Simulation summary

CoAuMnGe (F-43m, #216), in the MnRhCoGe lattice
functional: hybrid DFT (HSE06)
elastic constant C44: 108.4 GPa
largest spin moment on one atom: 4.107 μB
Poisson's ratio (Hill average): 0.401

Ni7Ir5 (P3m1, #156)
functional: SevenNet-0 (machine-learned potential)
elastic constant C44: 58.96 GPa
Poisson's ratio (Hill average): 0.376
longitudinal speed of sound in a polycrystal: 4.893 km/s
transverse speed of sound in a polycrystal: 2.184 km/s
elastic Debye temperature: 314.9 K

DyOF (R-3m)
functional: MACE-MPA-0 (machine-learned potential)
elastic constant C44: 88.51 GPa
Poisson's ratio (Hill average): 0.293
longitudinal speed of sound in a polycrystal: 5.461 km/s
transverse speed of sound in a polycrystal: 2.956 km/s
elastic Debye temperature: 412.7 K

ZnBeTe2 (I-42d, #122)
functional: MACE-MPA-0 (machine-learned potential)
elastic constant C44: 37.84 GPa
Poisson's ratio (Hill average): 0.288
longitudinal speed of sound in a polycrystal: 4.231 km/s
transverse speed of sound in a polycrystal: 2.309 km/s
elastic Debye temperature: 258.1 K

GdLaGeN2O2 (P3m1, #156)
functional: MACE-MPA-0 (machine-learned potential)
elastic constant C44: 0.49 GPa
Poisson's ratio (Hill average): 0.430

NiCo4Fe4Pd (P4mm, #99)
functional: SevenNet-l3i5 (machine-learned potential)
elastic constant C44: 103.7 GPa
Poisson's ratio (Hill average): 0.368
longitudinal speed of sound in a polycrystal: 5.714 km/s
transverse speed of sound in a polycrystal: 2.614 km/s
elastic Debye temperature: 382.9 K

ScBaGeF (P4/nmm, #129)
functional: SevenNet-0 (machine-learned potential)
elastic constant C44: 27.71 GPa
Poisson's ratio (Hill average): 0.340
longitudinal speed of sound in a polycrystal: 4.301 km/s
transverse speed of sound in a polycrystal: 2.119 km/s
elastic Debye temperature: 241.6 K

Hg5MgSe6 (R3, #146)
functional: MACE-MPA-0 (machine-learned potential)
elastic constant C44: 11.57 GPa
Poisson's ratio (Hill average): 0.353
longitudinal speed of sound in a polycrystal: 2.876 km/s
transverse speed of sound in a polycrystal: 1.371 km/s
elastic Debye temperature: 147.2 K

Pd2Cu3In3 (P-62m)
functional: MACE-MPA-0 (machine-learned potential)
remark: doubtful: it relaxed to a cell whose proportions differ from the given one's by over 8%
elastic constant C44: 37.81 GPa
Poisson's ratio (Hill average): 0.411
longitudinal speed of sound in a polycrystal: 3.506 km/s
transverse speed of sound in a polycrystal: 1.365 km/s
elastic Debye temperature: 177.6 K

NaNbTe2 (P-6m2)
functional: MACE-MPA-0 (machine-learned potential)
elastic constant C44: 22.27 GPa
Poisson's ratio (Hill average): 0.246
longitudinal speed of sound in a polycrystal: 3.679 km/s
transverse speed of sound in a polycrystal: 2.136 km/s
elastic Debye temperature: 239.9 K

Co3MoSi4 (R3, #146)
functional: PET-OMat-S (machine-learned potential)
elastic constant C44: 90.40 GPa
Poisson's ratio (Hill average): 0.296
longitudinal speed of sound in a polycrystal: 6.744 km/s
transverse speed of sound in a polycrystal: 3.631 km/s
elastic Debye temperature: 525.8 K

GaFe5Ti4 (P4/mmm, #123)
functional: PET-OMat-S (machine-learned potential)
elastic constant C44: 79.37 GPa
Poisson's ratio (Hill average): 0.270
longitudinal speed of sound in a polycrystal: 6.545 km/s
transverse speed of sound in a polycrystal: 3.674 km/s
elastic Debye temperature: 521.8 K

ScPt3Ge (P4mm), on the lattice of YPt3Ge
functional: DFT (PBEsol)
elastic constant C44: 13.57 GPa

InNi2PdSb (P3m1, #156)
functional: PET-OMat-S (machine-learned potential)
elastic constant C44: 44.43 GPa
Poisson's ratio (Hill average): 0.343
longitudinal speed of sound in a polycrystal: 4.392 km/s
transverse speed of sound in a polycrystal: 2.149 km/s
elastic Debye temperature: 280.2 K

Ag2Cu4Al (R3m)
functional: PET-OMat-S (machine-learned potential)
elastic constant C44: 30.07 GPa
Poisson's ratio (Hill average): 0.373
longitudinal speed of sound in a polycrystal: 4.329 km/s
transverse speed of sound in a polycrystal: 1.948 km/s
elastic Debye temperature: 270.2 K

Bi5Co5V4 (I-4, #82)
functional: PET-OMat-S (machine-learned potential)
elastic constant C44: 42.32 GPa
Poisson's ratio (Hill average): 0.294
longitudinal speed of sound in a polycrystal: 3.986 km/s
transverse speed of sound in a polycrystal: 2.153 km/s
elastic Debye temperature: 270.4 K

BeMg4Se5 (I-4)
functional: PET-OMAD-S (machine-learned potential)
elastic constant C44: 24.76 GPa
Poisson's ratio (Hill average): 0.338
longitudinal speed of sound in a polycrystal: 4.643 km/s
transverse speed of sound in a polycrystal: 2.298 km/s
elastic Debye temperature: 266.3 K

ScIr2Co (P4/mmm)
functional: SevenNet-l3i5 (machine-learned potential)
elastic constant C44: 112.5 GPa
Poisson's ratio (Hill average): 0.351
longitudinal speed of sound in a polycrystal: 4.730 km/s
transverse speed of sound in a polycrystal: 2.266 km/s
elastic Debye temperature: 309.1 K

MgCd5S4Te2 (P3m1)
functional: MACE-MPA-0 (machine-learned potential)
elastic constant C44: 11.93 GPa
Poisson's ratio (Hill average): 0.353
longitudinal speed of sound in a polycrystal: 3.623 km/s
transverse speed of sound in a polycrystal: 1.729 km/s
elastic Debye temperature: 187.6 K

Cd2GeSe4 (I-42m, #121)
functional: MACE-MPA-0 (machine-learned potential)
elastic constant C44: 17.80 GPa
Poisson's ratio (Hill average): 0.299
longitudinal speed of sound in a polycrystal: 2.890 km/s
transverse speed of sound in a polycrystal: 1.548 km/s
elastic Debye temperature: 165.7 K

GaCrV2O6 (R3, #146)
functional: PET-OMat-S (machine-learned potential)
elastic constant C44: 79.02 GPa
Poisson's ratio (Hill average): 0.326
longitudinal speed of sound in a polycrystal: 7.685 km/s
transverse speed of sound in a polycrystal: 3.909 km/s
elastic Debye temperature: 595.6 K

HgMgGe2As4 (I-4, #82)
functional: MACE-MPA-0 (machine-learned potential)
elastic constant C44: 22.91 GPa
Poisson's ratio (Hill average): 0.350
longitudinal speed of sound in a polycrystal: 3.764 km/s
transverse speed of sound in a polycrystal: 1.808 km/s
elastic Debye temperature: 204.0 K

MoNiF6 (R-3, #148)
functional: MACE-MPA-0 (machine-learned potential)
elastic constant C44: 32.54 GPa
Poisson's ratio (Hill average): 0.132
longitudinal speed of sound in a polycrystal: 3.865 km/s
transverse speed of sound in a polycrystal: 2.517 km/s
elastic Debye temperature: 338.9 K

Sn4Pb4SeTe7 (R3m, #160)
functional: MACE-MPA-0 (machine-learned potential)
elastic constant C44: 31.37 GPa
Poisson's ratio (Hill average): 0.274
longitudinal speed of sound in a polycrystal: 3.033 km/s
transverse speed of sound in a polycrystal: 1.691 km/s
elastic Debye temperature: 174.1 K

PtKO6I (P312, #149)
functional: DFT (PBEsol)
elastic constant C44: 15.24 GPa
Poisson's ratio (Hill average): 0.296
longitudinal speed of sound in a polycrystal: 4.162 km/s
transverse speed of sound in a polycrystal: 2.241 km/s
elastic Debye temperature: 298.2 K

RhRuZr6 (I4/mmm, #139)
functional: PET-MAD-S 1.6 (machine-learned potential)
elastic constant C44: 61.23 GPa
Poisson's ratio (Hill average): 0.308
longitudinal speed of sound in a polycrystal: 4.530 km/s
transverse speed of sound in a polycrystal: 2.385 km/s
elastic Debye temperature: 290.7 K

Nb2HfN (P4/nmm, #129)
functional: PET-OMAD-S (machine-learned potential)
elastic constant C44: 39.34 GPa
Poisson's ratio (Hill average): 0.360
longitudinal speed of sound in a polycrystal: 4.895 km/s
transverse speed of sound in a polycrystal: 2.290 km/s
elastic Debye temperature: 313.4 K

Ce2S2Te (P-3m1, #164), in the Lu2S2Te lattice
functional: DFT (PBEsol)
elastic constant C44: 51.02 GPa
largest spin moment on one atom: 0.853 μB
Poisson's ratio (Hill average): 0.357
longitudinal speed of sound in a polycrystal: 4.283 km/s
transverse speed of sound in a polycrystal: 2.022 km/s
elastic Debye temperature: 233.7 K

TaIr2Al5 (I4/mmm), on the lattice of TaCo2Al5
functional: PET-OMat-S (machine-learned potential)
elastic constant C44: 135.9 GPa
Poisson's ratio (Hill average): 0.288
longitudinal speed of sound in a polycrystal: 6.002 km/s
transverse speed of sound in a polycrystal: 3.273 km/s
elastic Debye temperature: 452.4 K

Cu2AgCo2 (R-3m, #166)
functional: EAM (force field)
elastic constant C44: 36.23 GPa
Poisson's ratio (Hill average): 0.366
longitudinal speed of sound in a polycrystal: 4.580 km/s
transverse speed of sound in a polycrystal: 2.104 km/s
elastic Debye temperature: 301.5 K

L21 AlRu2Ti
functional: hybrid DFT (HSE06)
elastic constant C44: 96.19 GPa
Poisson's ratio (Hill average): 0.309
longitudinal speed of sound in a polycrystal: 6.663 km/s
transverse speed of sound in a polycrystal: 3.506 km/s
elastic Debye temperature: 487.9 K

La2Pd4Al3Si (P-4m2), on the lattice of La2Pd4Ga3Si
functional: SevenNet-0 (machine-learned potential)
elastic constant C44: 14.53 GPa
Poisson's ratio (Hill average): 0.426
longitudinal speed of sound in a polycrystal: 4.128 km/s
transverse speed of sound in a polycrystal: 1.483 km/s
elastic Debye temperature: 185.7 K